compound & symmetry & case & functional & remark & result \\
\hline
La2MgCu2 & P4/mbm & r2SCAN structure & PBEsol + Boltzmann transport with a constant relaxation time & the same calculation in r2SCAN missed its lab check on Hall coefficients for a constant mean free path & ordinary weak-field Hall coefficient at 295 K (negative if electron-like) (field along a) -3.97 ×10⁻¹⁰ m³/C; ordinary weak-field Hall coefficient at 295 K (negative if electron-like) (field along c) -3.08 ×10⁻¹⁰ m³/C; ordinary weak-field Hall coefficient at 295 K (negative if electron-like) (averaged over directions) -3.67 ×10⁻¹⁰ m³/C \\
Mn-doped Σ3 (112)[1-10] symmetric tilt grain boundary of fcc Rh & - & 1 solute atom per 0.71 nm² & PBEsol & the same calculation in r2SCAN missed its lab check & segregation energy from a substitutional site in bulk Rh (negative if bound) (most stable site) -0.02 eV \\
GaAs:Si (F-43m, N_Si = 3.4×10²⁰ cm⁻³, 1.56% of As sites) & - & periodic charge-neutral doping, pristine r2SCAN lattice constants, SOC not included & LAK on r2SCAN geometries & the same calculation in HSE06 missed its lab check & rise of the absorption edge 0.249 eV; optical effective mass of the holes 0.420 m_e; unscreened plasma energy 1.06 eV \\
a-InZnO (In:Zn = 1:2) & - & O atom (bonded to 1 In and 3 Zn at 1.99 to 2.20 Å) (the lower in coupling of 2 such), defect-free quenched configuration #1 & r²SCAN & such values missed their lab check; a learned potential made the glass & quadrupole coupling C_Q of ¹⁷O 2.40 MHz; field-gradient asymmetry η 0.51 \\
pristine (001) facet of C54-type TiSi2 & - & surface Ti atom (bonded to H and 7 Si, and to C and Ga of the adsorbate; level with the adsorbate-free surface's top heavy atom) beside reacted GaMe3 (split into C2H6Ga (on Si and Ti) and CH3 (on Si and Ti)), surface coverage 0.64 nm⁻² & PBEsol ΔSCF on r2SCAN+rVV10 geometries & its lab check passed, but had no case like this; the thin slab distorts; the surface is metastable, as it has a lower form; its calibration, in a metal, may not carry over; other products may be lower & core-level Ti 2p3/2 binding energy (from the Fermi level, calibrated to one measured line) 453.82 eV \\
hydroxylated wurtzite ZnO(10-10), with 3.0 terminal OH, 3.0 bridging OH and 3.0 H2O per nm² & - & surface Zn atom (bonded to 4 O; 2.6 Å below the surface's top heavy atom; one of 8 alike) & r2SCAN+rVV10 & - & shortest bond length Zn-O 1.93 Å; longest bond length Zn-O 2.04 Å \\
gaseous WCl5(OH2) & - & name: aquapentachlorotungsten & ωB97M-V//ωB97X-D3(BJ) & not checked against measurements; a structure keeps a stray imaginary mode & adiabatic ionization energy 8.42 eV \\
MoSF⁺ + F + 2e⁻ channel in electron ionization of gaseous MoSF2 & - & - & ωB97M-V//ωB97X-D3(BJ) & not checked against measurements & thermochemical threshold energy at 0 K 13.75 eV \\
aluminum & #225 & cleavage through a sheet of Cr on Al sites in the (111) plane, Cr areal density 3.63 nm⁻², i.e. 1 per 4 in-plane primitive cells, uncharged cell, interlayer spacing 2.30 Å at the cut & PBEsol on rescaled r2SCAN geometries & the same calculation in r2SCAN missed its lab check & change in the relaxed work of separation per Cr atom (its segregation energy from the crystal to the new surface, negative if it embrittles) 0.36 eV; relative change in the relaxed work of separation (from the pure crystal's) 10.6 % \\
the second transition state in the aqueous cleavage of the Y-O bond of Y(OH)F(H2O)-OY(OH)2(H2O) (a cluster model of Y2O3) by HCl & - & 3 further explicit waters, etchant at 1 mol/L, its parts already together, a path on which the metal first binds the new group; at this point: Y-O breaks & B3LYP-D4/C-PCM & - & Y-O distance (bond to the leaving group) 3.221 Å; magnitude of the imaginary frequency 102 cm-1 \\
iridium monosilicide & #62 & (111)-oriented surface, outer planes as cut: Ir/Si2/Ir/Si at depths of 0.0/0.1/0.2/0.5 Å, axes: 5.6 × 3.3 × 6.3 Å & optB88-vdW//rev-vdW-DF2 & not checked against measurements & surface energy 2.2 J/m2 \\
zinc-blende Si0.5Ge0.5 & - & F interstitial (F(i)), ordered alloy, charge state +1 & r²SCAN & such values missed their lab check; metastable, as the same atoms form a lower defect; one k-point can split like atoms by about 0.3 eV; the frozen core may make Si's shifts 10 to 20% too large & initial-state Si 2p binding-energy shift from the perfect crystal (one atom 1.7 Å from the defect's centre) 1.13 eV; initial-state Si 2p binding-energy shift from the perfect crystal (mean over 2 atoms 3.2 Å from the defect's centre) 0.30 eV; initial-state Si 2p binding-energy shift from the perfect crystal (one atom 3.3 Å from the defect's centre) 0.32 eV; initial-state Si 2p binding-energy shift from the perfect crystal (mean over 2 atoms 4.0 Å from the defect's centre) 0.29 eV; initial-state Si 2p binding-energy shift from the perfect crystal (mean over 2 atoms 4.1 Å from the defect's centre) 0.29 eV \\
single copper adatom on Mo(110) whose surface layer is a quarter Pb & - & - & PBEsol & the same calculation in r2SCAN+rVV10 missed its lab check on metal adatoms; the added element's arrangement is assumed & adsorption energy from the free atom (negative if bound) -3.446 eV \\
methylated a-SiO2 representing SiOCH, with surface densities of 2.8 nm⁻² for Si-CH3 and 1.4 nm⁻² for OH & - & reaction O-H* + SiH4 → O-SiH3* + H2, supercell area of 1.45 nm² & r2SCAN+rVV10 & one patch of a glass that a learned potential made; the slab may have a lower form & length of the new Si-O bond in the product 1.64 Å \\
La_i in amorphous LaAlO3 & - & +3 charge state, average over supercells & PBEsol on r2SCAN geometries & not checked against measurements; a learned potential made the glass & barrier to migrate 10 Å from its lowest site 3.72 eV \\
Al3Pd2 & #164 & jump of one host Pd atom into a neighboring Pd vacancy, hop length 4.22 Å, hop vector (1, 1, 0) in units of the lattice vectors a, b, c & r²SCAN & not checked against measurements; the jump passes through an intermediate minimum & energy barrier 2.40 eV \\
h-BN-like AlN with 25% Lu substitution on the cation sublattice, layers constrained to be planar & - & σ = 0, single SQS configuration, Al36Lu12N48 & r2SCAN+rVV10 & - & volume per cation site 22.33 Å³; c/a ratio 1.276 \\
hexagonal gallium nitride & - & Ti interstitial (Ti(i)), net magnetization 0 μB (q = +4), 1 μB (q = +3) & HSE06 & an unsure charge correction; from an extrapolated curve; such barriers missed their lab check, and real ones can be far lower & classical capture barrier from the configuration-coordinate curves (electron capture at charge +4) 1.06 eV \\
hydroxylated monoclinic ZrO2(-111), with 4.5 bridging OH per nm² & - & C atom (in C7H12HfNO; bonded to 3 H and N; one of 2 alike) of the adsorbed product of the step O-Hf(C5H5)(NMe2)2* + H2O → O-Hf(C5H5)(NMe2)(OH)* + HNMe2 (earlier: HfCp(NMe2)3 binds at O-H and loses NMe2 as HNMe2), coverage 0.75 per nm² & PBEsol ΔSCF on r2SCAN+rVV10 geometries & not checked against measurements; the product may have lower forms & core-level C 1s binding-energy shift (relative to C bonded to 3 H and N in gaseous HfCp(NMe2)3) -0.57 eV \\
short-circuited TiN(111)/Hf0.5Zr0.5O2(001)/TiN(111) capacitor with a polar Pca2_1 film and Ti-terminated electrodes & - & 8 cation planes thick, ordered alloy, rock-salt TiN strained to fit the film, abrupt single-domain model, polarization counted from cubic fluorite, polarized from bottom to top, with one O vacancy between cation planes 1 and 2 from the bottom, on a site that is fourfold in the bulk, one per 79 Å², neutral cell, planes counted from the interface that the polarization points away from & r2SCAN+rVV10 & not checked against measurements; the film became distorted at an interface & defect-induced band shift relative to the Fermi level in cation plane 1 0.08 eV; defect-induced band shift relative to the Fermi level in cation plane 2 0.06 eV; defect-induced band shift relative to the Fermi level in cation plane 3 0.01 eV; defect-induced band shift relative to the Fermi level in cation plane 4 0.00 eV; defect-induced band shift relative to the Fermi level in cation plane 5 0.00 eV; defect-induced band shift relative to the Fermi level in cation plane 6 -0.01 eV \\
Ga-substituted m-phase Hf0.5Zr0.5O2 (P21/c) with a Ga cation fraction of 12.5% and a compensating O-vacancy fraction of 3.12% & - & epitaxial constraint: polar phase (111), biaxial strain 0%, orientation of lowest energy for this phase, 1 SQS, Hf14Zr14Ga4O62 & r2SCAN+rVV10 & the monoclinic phase is strongly distorted & effective coordination number of Ga 5.0; mean bond length of Ga 1.959 Å; effective coordination number of Hf 6.2; mean bond length of Hf 2.114 Å; effective coordination number of Zr 6.0; mean bond length of Zr 2.119 Å \\
InP (F-43m) with Se on 1.56% of the P sites (3.1×10²⁰ cm⁻³) & - & periodic array of neutral dopants, at the undoped r2SCAN+rVV10 lattice, no spin-orbit coupling & r²SCAN & not checked against measurements & shift of the valence band edge on doping (aligned at the host's cores) -0.028 eV; spectral weight kept by the valence band edge 99 %; share of the valence band edge on Se 0.6 %; shift of the conduction band edge on doping (aligned at the host's cores) -0.047 eV; spectral weight kept by the conduction band edge 99 %; share of the conduction band edge on Se 0.9 % \\
amorphous phase of In-Ga-Zn-O with 1:2:1 cation stoichiometry & - & O atom (bonded to 3 In and 1 Zn; 2.97 Å from the defect) at interstitial H (charge +1; as a hydroxyl; nearest metals Zn at 2.4 Å, Ga at 2.4 Å, In at 2.4 Å, Ga at 2.8 Å and In at 2.8 Å) & HSE06 on r2SCAN geometries & such values missed their lab check; a learned potential made the glass & quadrupole coupling C_Q of ¹⁷O -2.69 MHz \\
diamond cubic silicon & - & In–vacancy pair (V(Si)–In(Si)), net magnetization 2 μB (q = -1), 1 μB (q = -2) & r²SCAN & it has rearranged away from the named sites; the spin is unsure; one charge would lose its carrier to a band; such values missed their lab check & relaxation energy (charge -1, from the geometry of charge -2) 0.02 eV; Huang Rhys factor (charge -1, from the geometry of charge -2) 0.85; effective phonon energy (charge -1, along the -1/-2 configuration coordinate) 29 meV; relaxation energy (charge -2, from the geometry of charge -1) 0.02 eV; Huang Rhys factor (charge -2, from the geometry of charge -1) 0.82; effective phonon energy (charge -2, along the -1/-2 configuration coordinate) 28 meV \\